orthorhombic Sn3Si2 (space group #44) was studied in r2SCAN, where its formation enthalpy equals 0.15 eV per atom.

Within PBEsol, delta′-niobium(III) nitride (space group #194) (uniaxially strained by +1.6% along [0001], zero transverse strain) is found to have an in-plane ρλ product of 26.23 10⁻¹⁶ Ω m², a ρ_0λ along c of 17.99 10⁻¹⁶ Ω m², an elastic strain energy of 5.323 meV atom⁻¹ and a tension-positive uniaxial stress of 10.10 GPa.